First-principles data

Er₃Si₃O₁₀F (P2₁/c) by r²SCAN → nearest neighbours (Si–O) 1.61 Å, nearest neighbours (Er–F) 2.20 Å, nearest neighbours (Er–O) 2.20 Å
Mg₂Co₃P (P6₃/mmc) by r²SCAN → nearest neighbours (Co–P) 2.37 Å, nearest neighbours (Mg–Co) 2.74 Å
Rb3U2HfTe6 (C2/m) by r2SCAN+rVV10 → nearest neighbours (Hf–Te) 2.95 Å, nearest neighbours (U–Te) 3.16 Å, nearest neighbours (Rb–Te) 3.55 Å
CaMg9Au2 (I41/amd) by r²SCAN → nearest neighbours (Mg–Au) 2.84 Å, nearest neighbours (Mg–Mg) 2.92 Å, nearest neighbours (Ca–Mg) 3.65 Å
Na2Pb(CO3)2 (R-3) by r²SCAN → nearest neighbours (C–O) 1.29 Å, nearest neighbours (Na–O) 2.32 Å, nearest neighbours (Pb–O) 2.54 Å
ordered Cs₀.₅Na₀.₅BeF₃ (C2/c) by r²SCAN → nearest neighbours (Be–F) 1.51 Å, nearest neighbours (Na–F) 2.26 Å, nearest neighbours (Cs–F) 2.94 Å
Sr₂UPuN₄ (P2/m) by r²SCAN → nearest neighbours (U–N) 2.25 Å, nearest neighbours (Pu–N) 2.44 Å, nearest neighbours (Sr–N) 2.67 Å
Ni14IrPt (Amm2) by r²SCAN → nearest neighbours (Ni–Ni) 2.45 Å, nearest neighbours (Ni–Ir) 2.50 Å, nearest neighbours (Ni–Pt) 2.50 Å
YMgAgGa (F-43m) by r²SCAN → nearest neighbours (Mg–Ag) 2.99 Å, nearest neighbours (Y–Ag) 2.99 Å, nearest neighbours (Y–Ga) 2.99 Å
Cs3Ce3ThSe8 (R-3m) by r2SCAN+rVV10 → nearest neighbours (Th–Se) 2.92 Å, nearest neighbours (Ce–Se) 2.98 Å, nearest neighbours (Cs–Se) 3.63 Å
Na₂UZr₂Se₆ (C2/m) by r2SCAN+rVV10 → nearest neighbours (Zr–Se) 2.73 Å, nearest neighbours (U–Se) 2.87 Å, nearest neighbours (Na–Se) 2.91 Å
VCoRu₂ (P4/mmm) by r²SCAN → nearest neighbours (Co–Ru) 2.60 Å, nearest neighbours (V–Ru) 2.60 Å
Ni₃CoSe₂S₂ (Cmm2) by r²SCAN → nearest neighbours (Ni–S) 2.17 Å, nearest neighbours (Co–S) 2.18 Å, nearest neighbours (Co–Se) 2.32 Å
Ca₃Fe₂TiO₈ (P2₁) by r2SCAN+U → nearest neighbours (Fe–O) 1.85 Å, nearest neighbours (Ti–O) 1.86 Å, nearest neighbours (Ca–O) 2.28 Å
Fr2US4 (I4/mmm) by r2SCAN+rVV10 → nearest neighbours (U–S) 2.45 Å, nearest neighbours (Fr–S) 3.65 Å
KCo(SO₄)₂ (C2/m) by r2SCAN+U → nearest neighbours (S–O) 1.45 Å, nearest neighbours (Co–O) 1.97 Å, nearest neighbours (K–O) 2.82 Å
SrCu₂Zn₃ (Cmcm) by r²SCAN → nearest neighbours (Cu–Zn) 2.47 Å, nearest neighbours (Sr–Zn) 3.20 Å
K2LiSbS4 (I-42m) by r2SCAN+rVV10 → nearest neighbours (Sb–S) 2.35 Å, nearest neighbours (Li–S) 2.56 Å, nearest neighbours (K–S) 3.23 Å
TaNb₂Rh₅ (Pbam) by r²SCAN → nearest neighbours (Nb–Rh) 2.66 Å, nearest neighbours (Ta–Rh) 2.66 Å
Ca₃La₂Au₂ (C2/m) by r²SCAN → nearest neighbours (Ca–Au) 3.05 Å, nearest neighbours (La–Au) 3.06 Å
Mg₂Zr (Cmcm) by r²SCAN → nearest neighbours (Zr–Zr) 3.08 Å, nearest neighbours (Mg–Mg) 3.09 Å
C₁₂H₈F₂N₂O₂ (P1̄) by r2SCAN+rVV10 → nearest neighbours (H–O) 1.01 Å, nearest neighbours (H–N) 1.02 Å, nearest neighbours (C–H) 1.08 Å, nearest neighbours (C–O) 1.24 Å, nearest neighbours (C–N) 1.33 Å, nearest neighbours (C–F) 1.35 Å
Sr3Co4Si4 (I-43m) by r²SCAN → nearest neighbours (Co–Si) 2.35 Å, nearest neighbours (Sr–Si) 3.00 Å
SrLu₂S₄ (Pnma) by r²SCAN → nearest neighbours (Lu–S) 2.64 Å, nearest neighbours (Sr–S) 3.06 Å